{"formula": "amorphous HfO2 with 6.7 OH per nm²", "case": "reaction C2H5S2* → C2H4S + S* + H* at a full inhibitor layer of 1,2-ethanedithiol (bound by ethanedithiol + OH* → C2H5S2* + H2O; 3.3 per nm²), 1.19 nm² cell", "xc": "transition-state theory on r2SCAN+rVV10", "remark": "this method missed its lab check on layers' densities and losses; one patch of a glass that a learned potential made; the loss may only thin the layer; with estimated vibrations", "log10 of the net rate per site in s⁻¹ at 150 °C, ignoring competing reactions": -11.8, "log10 of the net rate per site in s⁻¹ at 250 °C, ignoring competing reactions": -7.0, "log10 of the net rate per site in s⁻¹ at 350 °C, ignoring competing reactions": -3.7, "log10 of the net rate per site in s⁻¹ at 450 °C, ignoring competing reactions": -1.3}
{"formula": "bare Cu(110)", "case": "reaction Ru(EtCp)2 → C14H17Ru* + H* (by C-H scission; Ru(EtCp)2 = bis(ethylcyclopentadienyl)ruthenium) at a full inhibitor layer of (dimethylamino)trimethylsilane (bound by SiMe3(NMe2) → SiC5H14N* + ½ H2; 1.9 per nm²), less one molecule per cell,, 1.08 nm² cell", "xc": "rev-vdW-DF2//r2SCAN+rVV10", "remark": "not checked against measurements", "ΔE_TS (vs. separated reactants) [eV]": 0.16, "activation barrier from the adsorbed state [eV]": 1.23, "transition-state energy difference between the inhibited and uninhibited surfaces (inhibited − uninhibited, each at its best site) [eV]": 0.10, "ΔE, separated reactants → adsorbed products [eV]": -0.85}
{"formula": "wz-CoO(0001) with 5.7 bridging OH nm⁻², as a model of the native oxide on cobalt", "case": "Hf(NO3)4 adsorbed, 1.40 nm² cell", "xc": "optB88-vdW//r2SCAN+rVV10", "remark": "not checked against measurements; includes a rearrangement of the surface; the adsorbed molecule has a nearly broken bond; this method nearly closes the oxide's gap", "molecular ΔE_ads (negative for binding) [eV]": -2.73}
{"formula": "a-SiO2 (4.1 OH/nm²)", "case": "reaction O-H* + Hf(NMe2)4 → O-Hf(NMe2)3* + HNMe2 (Hf(NMe2)4 = tetrakis(dimethylamido)hafnium) at a full inhibitor layer of octylphosphonic acid (bound by OctPO3H2 + OH* → PC8H18O3* + H2O; 4.1 per nm²), less one molecule per cell,, 1.45 nm² cell, gas at 10 Pa", "xc": "transition-state theory on optB88-vdW//r2SCAN+rVV10", "remark": "not checked against measurements; an unconfirmed saddle; one patch of a glass that a learned potential made; the reference layer relaxed to a lower form; the slab has a lower form; with estimated vibrations", "log10 of the surface reaction rate constant relative to the adsorbed state, k in s⁻¹, T = 250 °C": 0.3}
{"formula": "clean (110) surface of molybdenum", "case": "reaction Ru(cymene)(chd) → C16H21Ru* + H* (by C-H scission; Ru(cymene)(chd) = (1,3-cyclohexadiene)(p-cymene)ruthenium), 1.12 nm² cell", "xc": "optB88-vdW//r2SCAN+rVV10", "remark": "r2SCAN+rVV10 missed its lab check on barriers; crowded by its periodic images; the adsorbed molecule has a nearly broken bond", "activation barrier from the adsorbed state [eV]": 1.92}
{"formula": "tungsten (110) surface with an ordered (2×1) oxygen adlayer in three-fold hollows at half-monolayer coverage", "case": "bis(ethylcyclopentadienyl)ruthenium adsorbed on a full inhibitor layer of butanethiol (bound by BuSH → C4H9S* + ½ H2; 5.3 per nm²), 1.70 nm² cell, gas at 10 Pa", "xc": "transition-state theory on optB88-vdW//r2SCAN+rVV10", "remark": "not checked against measurements; with estimated vibrations", "log10 of the equilibrium fractional coverage by the intact molecule at 250 °C, ignoring reactions": -7.3}
{"formula": "bare TiN(100)", "case": "Mo(CO)6 adsorbed on a full inhibitor layer of octylphosphonic acid (bound by OctPO3H2 → PC8H18O3* + ½ H2; 5.0 per nm²), less one molecule per cell,, 1.78 nm² cell, gas at 10 Pa", "xc": "transition-state theory on optB88-vdW//r2SCAN+rVV10", "remark": "not checked against measurements; with estimated vibrations", "log10 of the equilibrium fractional coverage by the intact molecule at 250 °C, ignoring reactions": -6.7}
{"formula": "clean (0001) surface of ruthenium", "case": "reaction [C6H5FN]* + Ru(tmm)(CO)3 → [C6H5FN]Ru(tmm)(CO)2* + CO (Ru(tmm)(CO)3 = tricarbonyl(trimethylenemethane)ruthenium) at a full inhibitor layer of FC6H4NH2 (bound by FC6H4NH2 → C6H5NF* + ½ H2; 2.5 per nm²), 1.57 nm² cell", "xc": "r2SCAN+rVV10", "remark": "an unconfirmed saddle", "Bader charge of the reacting N atom at the transition state [e]": -1.14, "Bader charge of the reacting Ru atom at the transition state [e]": 0.86, "Bader charge of the reacting C atom at the transition state [e]": 1.09}
{"formula": "amorphous Si3N4 with 4.3 NH2 and 4.3 NH per 100 Å² of surface", "case": "reaction N-H* + HfCl4 → N-HfCl3* + HCl at a full inhibitor layer of pinacolborane (bound by HBpin + H* → BC6H12O2* + H2; 1.7 per nm²), less one molecule per cell,, 1.16 nm² cell, gas at 10 Pa", "xc": "transition-state theory on r2SCAN+rVV10", "remark": "not checked against measurements; its edge-sharing tetrahedra may be unusually reactive; one patch of a glass that a learned potential made; the slab has a lower form; with estimated vibrations", "log10 of the net rate per site in s⁻¹ at 150 °C, ignoring competing reactions": 2.0, "log10 of the net rate per site in s⁻¹ at 250 °C, ignoring competing reactions": 4.0, "log10 of the net rate per site in s⁻¹ at 350 °C, ignoring competing reactions": 4.1}
{"formula": "H-Si(100) (2×1, singly terminated dimer atoms) relative to a-SiO2 at a surface OH coverage of 4.1 nm⁻²", "case": "initial uptake of bis(acetylacetonato)dicarbonylruthenium with no inhibitor, precursor at 10 Pa", "xc": "transition-state theory on r2SCAN+rVV10 (no better than guessing on published processes)", "remark": "this method missed its lab check on sticking probabilities; first steps on ideal surfaces, not a film's selectivity; one patch of a glass that a learned potential made; the limits are for a further step that takes 1 s or no time; the slab has a lower form; this approach missed its lab check on selectivity; uptake on H-terminated Si may be too low; uptake on SiO2 is rough", "log10 relative uptake rate (H-terminated Si vs. SiO2, 150 °C, lower limit)": -12.1, "log10 uptake rate ratio (H-terminated Si/SiO2, 150 °C, upper bound)": -7.0}
{"formula": "amorphous Al2O3 with 7.2 OH per nm²", "case": "reaction O-[C3H9Si]* + WOCl4 → O-WOCl3* + [C3H9Si]Cl at a full inhibitor layer of (dimethylamino)trimethylsilane (bound by SiMe3(NMe2) + H* → SiC3H9* + C2H7N; 2.7 per nm²), less one molecule per cell,, 1.11 nm² cell", "xc": "rev-vdW-DF2//r2SCAN+rVV10", "remark": "not checked against measurements; one patch of a glass that a learned potential made; the slab has a lower form", "ΔE_TS (vs. separated reactants) [eV]": 0.16, "activation barrier from the adsorbed state [eV]": 1.27, "ΔE, separated reactants → adsorbed products [eV]": -1.20, "reaction energy between isolated reactants and isolated products [eV]": -0.69}
{"formula": "amorphous WO3 with 4.1 OH per nm² (a model of tungsten's native oxide), carrying the product of O-H* + RuCpEt(CO)2 → O-Ru(C5H5)(CO)2* + C2H6", "case": "reaction Ru(C5H5)(CO)2* + H2 → RuH(CO)2* + CpH, 1.46 nm² cell, gas at 10 Pa", "xc": "transition-state theory on ωB97M-V//r2SCAN+rVV10", "remark": "not checked against measurements; a lower path may exist; one patch of a glass that a learned potential made; the precursor's own reaction is doubtful", "log10 of the surface reaction rate constant relative to the adsorbed state, k in s⁻¹, T = 250 °C": -2.9}
{"formula": "amorphous Ta2O5 with adsorbed O-Ru(EtCp)* (OH density 4.7 per nm²) from the reaction of Ru(EtCp)(NC4H4) with O-H* that releases pyrrole (C4H4NH)", "case": "H2 adsorbed, 1.27 nm² cell", "xc": "transition-state theory on ωB97M-V//r2SCAN+rVV10", "remark": "not checked against measurements; one patch of a glass that a learned potential made; the slab has a lower form", "Arrhenius parameter E_a of molecular desorption at 250 °C [eV]": 0.35, "log10 k_des (k_des in s⁻¹) for desorption of the intact molecule at 150 °C": 11.2, "log10 k_des (k_des in s⁻¹) for desorption of the intact molecule at 250 °C": 12.0, "log10 k_des (k_des in s⁻¹) for desorption of the intact molecule at 350 °C": 12.5, "log10 k_des (k_des in s⁻¹) for desorption of the intact molecule at 450 °C": 12.9}
{"formula": "hydroxylated monoclinic ZrO2(-111), with 4.5 bridging OH per nm², carrying the product of O-H* + Ru(EtCp)(NC4H4) → O-Ru(EtCp)* + pyrrole", "case": "H2 adsorbed, 1.33 nm² cell, gas at 10 Pa", "xc": "transition-state theory on ωB97M-V//r2SCAN+rVV10", "remark": "not checked against measurements; the precursor's own reaction is doubtful", "log10 of the equilibrium fractional coverage by the intact molecule at 250 °C, ignoring reactions": -7.8}
{"formula": "H-passivated Si(100)-2×1 with each dimer atom bonded to one H", "case": "reaction Si-H* + Mo(NtBu)2(NMe2)2 → Si-(Mo(NtBu)2(NMe2)2·H)* (Mo(NtBu)2(NMe2)2 = bis(tert-butylimido)bis(dimethylamido)molybdenum), 2.36 nm² cell, gas at 10 Pa", "xc": "transition-state theory on rev-vdW-DF2//r2SCAN+rVV10", "remark": "this method missed its lab check on sticking probabilities; with estimated vibrations", "log10 of the surface reaction rate constant relative to the adsorbed state, k in s⁻¹, T = 250 °C": 2.2}